First-principles data

* a-Ga-Zn-O (cation ratio Ga:Zn = 1:1), Zn atom (bonded to 5 O; to 4 O without the defect; 2.62 Å from the defect) at an O vacancy holding two H (charge +2; as one H on metal and a hydroxyl; the missing O was bonded to 2 Ga and 1 Zn; nearest metals Ga at 1.7 Å, Ga at 2.1 Å, Zn at 2.2 Å, Zn at 3.3 Å and Zn at 3.5 Å): HSE06 on r2SCAN geometries (remark: such values missed their lab check; a learned potential made the glass) ⁶⁷Zn quadrupole coupling constant (C_Q) -40.4 MHz
* amorphous InGaZnO_x (In/Ga/Zn molar ratio 2/1/1), Zn atom (bonded to 4 O; 3.34 Å from the defect) at an O vacancy (charge +2; the missing O was bonded to 1 In, 2 Ga and 1 Zn; nearest metals Ga at 2.1 Å, Ga at 2.2 Å, In at 2.7 Å, Ga at 3.0 Å and Zn at 3.1 Å): HSE06 on r2SCAN geometries (remark: such values missed their lab check; a learned potential made the glass; includes a lasting rearrangement of the glass; the sign means little, as η is near 1) ⁶⁷Zn quadrupole coupling constant (C_Q) -16.9 MHz
* a-Ga-Zn-O (cation ratio Ga:Zn = 1:5), Zn atom (bonded to 4 O at 1.96 to 2.03 Å) (the higher in coupling of 2 such), defect-free, quenched sample 1: LAK on r2SCAN geometries (remark: such values missed their lab check; a learned potential made the glass) ⁶⁷Zn quadrupole coupling constant (C_Q) 44.5 MHz
* amorphous InGaZnO_x (In/Ga/Zn molar ratio 4/2/3), Zn atom (bonded to 4 O at 1.95 to 2.01 Å), defect-free, quenched sample 1: r2SCAN (remark: such values missed their lab check; a learned potential made the glass) ⁶⁷Zn quadrupole coupling constant (C_Q) 9.6 MHz, asymmetry parameter η of the electric field gradient tensor 0.77
* amorphous In-Ga-Zn oxide (In:Ga:Zn = 2:3:1), Zn atom (bonded to 3 O; to 4 O without the defect; 2.53 Å from the defect) at an O vacancy holding one H (charge -1; as H on metal; the missing O was bonded to 2 In, 1 Ga and 1 Zn; nearest metals In at 1.5 Å, In at 1.8 Å, In at 2.6 Å, In at 2.8 Å and Ga at 3.4 Å): LAK on r2SCAN geometries (remark: such values missed their lab check; a learned potential made the glass; metals trap two of the electrons, and in HSE06 such forms are almost never as stable as charge +1) ⁶⁷Zn quadrupole coupling constant (C_Q) 51.0 MHz
* reduced-density amorphous InGaZnO4 (ρ = 4.75 g cm⁻³), Zn atom (bonded to 3 O; 3.21 Å from the defect) at an O vacancy holding one H (charge -1; as H on metal; the missing O was bonded to 1 In and 2 Ga; nearest metals Ga at 1.6 Å, Ga at 1.8 Å, In at 2.3 Å, Zn at 3.2 Å and Zn at 3.2 Å): HSE06 on r2SCAN geometries (remark: such values missed their lab check; a learned potential made the glass; metals trap two of the electrons, and in HSE06 such forms are almost never as stable as charge +1) ⁶⁷Zn quadrupole coupling constant (C_Q) 51.7 MHz
* amorphous InGaZnO_x (In/Ga/Zn molar ratio 2/1/2), Zn atom (with a share of the trapped electrons; neighbours O at 1.96, 1.99 and 2.08 Å; nearest metal Zn at 2.46 Å; 2.44 Å from the defect) at interstitial H (charge -1; as a hydroxyl; nearest metals Ga at 2.4 Å, Zn at 2.4 Å, Zn at 2.6 Å, Zn at 2.7 Å and Zn at 2.9 Å): LAK on r2SCAN geometries (remark: such values missed their lab check; a learned potential made the glass; metals trap two of the electrons, and in HSE06 such forms are almost never as stable as charge +1; includes a lasting rearrangement of the glass) ⁶⁷Zn quadrupole coupling constant (C_Q) 25.0 MHz, asymmetry parameter η of the electric field gradient tensor 0.06
* amorphous In-Ga-Zn oxide (In:Ga:Zn = 1:2:1), Zn atom (neighbours O at 1.94, 2.01 and 2.04 Å; H at 1.67 Å; nearest metal Ga at 2.85 Å; 1.67 Å from the defect) at interstitial H (charge -1; as H on metal; nearest metals Zn at 1.7 Å, Ga at 1.9 Å, Ga at 2.5 Å, Ga at 2.8 Å and Zn at 3.1 Å): LAK on r2SCAN geometries (remark: such values missed their lab check; a learned potential made the glass; usually not the lowest form at this charge; includes a lasting rearrangement of the glass) ⁶⁷Zn quadrupole coupling constant (C_Q) 22.3 MHz, asymmetry parameter η of the electric field gradient tensor 0.50